Calculated properties

According to MACE-MPA-0 (machine-learned potential), CuFeO2 (C2/m) (+2.4% biaxial strain in the (001) plane, other dimensions held) (remark: doubtful) has an energy relative to the unstrained cell of 10.99 meV/atom and a mean in-plane stress, positive in tension of 5.787 GPa.